First-principles data

Si: silicon with 2 B, 1 F and 1 H added, and 1 Si removed, in charge state −1, structure 12677a was studied in PBEsol, where its total energy change from the initial state equals -0.62 eV.

the (010) orthorhombic Al2 Ca1 Pd1 surface [Cmcm, no. 63] was studied in RPBE, where its E_ads(N) from RPBE equals -0.53 eV.

In experiments on As1 S2 Tl1 (P21/c), the band gap is 1.8 eV (lorandite). monoclinic As1 S2 Tl1 [P2₁/c, no. 14] was studied in HSE, where its calculated minimum direct band gap equals 2.39 eV.

Within r²SCAN, the (010) surface of Mg2In [Cmcm] is found to have a surface energy γ of 0.49 J/m².

Within r2SCAN+D4, YOI [P4/nmm] is found to have a net spin moment of 0.00 μB per atom.

Within GGA-PBE, tetragonal La1 Mo1 Nb3 [P4/nmm, no. 129] (spin-paired calculation) is found to have a density ρ of 8.26 g cm⁻³, an atomization energy per atom of 6.23 eV/atom and an electronic density of states at the Fermi level N(EF) of 1.25 per eV per atom.

the (0001) hexagonal ordered Cs₀.₅Li₁.₅Pt₃ surface [P-62m, no. 189] was studied in GGA-PBE, where its workfunction equals 1.34 eV.

Within r²SCAN, Nb5GaSn3 [P63/mcm] is found to have a density ρ of 8.81 g cm⁻³, a signed distance to the hull of all other phases (positive above) of 16 meV atom⁻¹, an atomization energy per atom of 5.23 eV/atom and an electronic density of states at the Fermi level N(EF) of 0.35 per eV per atom.

Measurements on PdPS (Pbcn) find an optical gap of 1.38 eV (single crystal, 298 K, optical transmission). Within r2SCAN+rVV10, PdPS [C2/c] is found to have a calculated band-gap energy of 1.13 eV.

Within r²SCAN, trigonal N2 Np2 Se1 [P-3m1, no. 164] is found to have a maximum atomic magnetic moment μ_max of 2.53 μ_B, a μ_0M_s of 0.00 T and an energy of the lowest non-ferromagnetic order relative to the ferromagnetic state of -49 meV per magnetic atom.

Within r²SCAN, orthorhombic Ba1 Ni5 Pr4 [Cmcm, no. 63] is found to have a density ρ of 6.77 g cm⁻³, a signed distance to the hull of all other phases (positive above) of 49 meV atom⁻¹ and an electronic density of states at the Fermi level N(EF) of 0.85 per eV per atom.

the (100) monoclinic As2 Fe2 Pd1 Se4 surface [P2₁/c, no. 14] (spin-paired calculation) was studied in r2SCAN+rVV10, where its surface energy γ equals 0.67 J/m².

Within GGA-PBEsol, the Sc₃Si₅–Si junction with doping density N = 3 × 10²⁰ cm⁻³ is found to have an interface separation work (W_sep) of 2.73 J/m² and a depth of the Fermi level in the slab's own bands of 0.020 eV.

trigonal F6 Sn1 Tl2 [P-3m1, no. 164] was studied in r2SCAN+rVV10, where its density ρ equals 7.27 g cm⁻³, its signed distance to the hull of all other phases (positive above) equals -67 meV atom⁻¹ and its atomization energy per atom equals 3.99 eV/atom.

orthorhombic P6 S2 Si7 [Immm, no. 71] was studied in r²SCAN, where its density ρ equals 2.03 g cm⁻³, its signed distance to the hull of all other phases (positive above) equals 36 meV atom⁻¹ and its atomization energy per atom equals 4.19 eV/atom.

Within r2SCAN+rVV10, tetragonal La5 Ni6 Si6 [I4/mmm, no. 139] is found to have a cell volume per atom of 18.7 Å³/atom.

Within r²SCAN, BaCa(NO3)4 [I-4] is found to have a calculated minimum direct band gap of 3.93 eV.

monoclinic Nb2 O13 Pb3 Ta2 [Cm, no. 8] was studied in HSE06 with spin-orbit coupling, where its calculated band-gap energy equals 3.93 eV.

Within r²SCAN, monoclinic Ag1 Ba2 Pd1 [P2₁/m, no. 11] is found to have an enthalpy of formation of -0.42 eV/atom.

the (11-20) hexagonal Mg1 Pt1 Tb1 surface [P-62m, no. 189] was studied in RPBE, where its E_ads(C) from RPBE equals 2.40 eV.

a layer of AlInAs₂ on +0%-strained GaInAs₂, starting with the cation plane was studied in PBE (remark: positive if it keeps its carrier in the second material), where its valence-band offset ΔEv equals 0.207 eV and its CB offset equals 0.590 eV.

a doped Al₂Ga₂As₃P layer (d = 1.6 µm, N = 1·10¹⁵ cm⁻³) was studied in diode avalanche simulation with ionisation coefficients from HSE06-matched PBE bands and PBE phonons, where its VBD equals 68.9 V.

orthorhombic Cs1 Nb1 Se4 Ta1 [Pmm2, no. 25] was studied in r²SCAN, where its density ρ equals 6.12 g cm⁻³, its signed distance to the hull of all other phases (positive above) equals -2 meV atom⁻¹, its atomization energy per atom equals 4.78 eV/atom and its electronic density of states at the Fermi level N(EF) equals 0.42 per eV per atom.

Within r²SCAN, orthorhombic B4 H1 Ti4 [Pmm2, no. 25] is found to have a density ρ of 4.54 g cm⁻³, an atomization energy per atom of 5.91 eV/atom and an electronic density of states at the Fermi level N(EF) of 0.377 per eV per atom.

the (112) tetragonal P2 Pd2 Sr1 surface [I4/mmm, no. 139] was studied in GGA-PBE, where its surface energy γ equals 0.64 J/m².

tetragonal Ca1 H1 La4 N4 [I4/m, no. 87] was studied in r2SCAN+rVV10, where its density ρ equals 6.05 g cm⁻³, its signed distance to the hull of all other phases (positive above) equals 8 meV atom⁻¹, its atomization energy per atom equals 5.45 eV/atom and its electronic density of states at the Fermi level N(EF) equals 0.21 per eV per atom.

monoclinic O4 W1 Zn1 [P2/c, no. 13] was studied in r2SCAN+rVV10, where its calculated band-gap energy equals 3.27 eV.

Within r2SCAN+rVV10, tetragonal Be1 K1 P1 S4 [I-4, no. 82] is found to have a density ρ of 2.15 g cm⁻³, a signed distance to the hull of all other phases (positive above) of -2 meV atom⁻¹ and an atomization energy per atom of 3.88 eV/atom.

Within HSE (33% exact exchange) defect energies with mass action, CuAlS2, doped with 10^15 cm⁻³ Zn, grown at 500 °C with anion share 1 and copper share 1 is found to have a common logarithm of the compensating charge per cubic centimetre of 14.58 and a supersaturation of the dopant of -0.641 eV.

the (010) monoclinic Cs2 O2 Sn1 surface [P2₁/c, no. 14] was studied in r2SCAN+rVV10, where its ionization energy equals 3.26 eV.

Within PBE with saddles, polycrystalline Cu containing 0.09% Ta (grain size 40 nm, Σ5(100) twist boundaries) is found to have an activation energy for host-metal diffusion in the solute-covered grain boundary of 1.18 eV, a residual solute content in the grains of 0.005 at%, an E_segr of -0.570 eV and a base-10 logarithm of the lifetime in hours of 3.05.

Within HSE06+D3, rhombohedral Be2 Mg1 N2 [R-3m, no. 166] is found to have a calculated band-gap energy of 3.47 eV.